Compound	Space group	Case	Functional	Remark	EA [eV]
Na2CsH2F	No. 71	(010) surface plane, 6.9 Å thick layer	r²SCAN+rVV10	-	0.47
NbK3Se2Te2	No. 42	(110) surface plane, 8.1 Å thick layer	r2SCAN	-	3.58
SnGe4SSe4	No. 160	(11-20) surface plane, 7.9 Å thick layer	PBEsol	-	4.07
Cd4ZnS4Te	R3m	(11-20) surface, 8.3 Å film	TM	-	4.04
GeAsSe	C2/m	sheet, 2 layers	HSE06+D3	-	3.94
CeSr2O4	No. 55	(010) surface plane, 5.1 Å thick layer	HISS+SOC	-	1.01
Zn3Se2Te	No. 9	(010) surface plane, 6.1 Å thick layer	r²SCAN+D4	-	3.50
GeSi2	I41/amd	(101) surface, 15.2 Å film, hydrogen-capped	HSE06	-	3.42
Cd3MgSeTe3	No. 156	(11-20) surface plane, 11.3 Å thick layer	HISS	-	3.65
ferruccite (NaBF4)	No. 63	(100) surface plane, 10.2 Å thick layer	HSE06@PBE	-	1.12
CdMgSSe	No. 31	(100) surface plane, 10.4 Å thick layer	TASK	-	2.65
PtSSe	No. 164	2D form, 1-layer	rev-vdW-DF2	doubtful	4.97
HgCd2Te3	-	slab cut parallel to the (010) plane, ≈14-Å-thick layer, film plane {110} in the underlying cubic frame, outermost Te exchanged for S	HSE06	-	4.32
Fr2Se	-	slab cut parallel to the (110) plane, approximately 15 Å thick, with K on the outermost Fr sites	PBEsol	-	2.42
RbKC2	Pnma	(010) surface, 11.4 Å film	r2SCAN	-	0.46
CuC3NH4I	-	neutral nitrogen antisite on the carbon site (NC) (next to 1 H) in a sheet, calculated in a cell of 40 atoms	HSE06	doubtful	3.06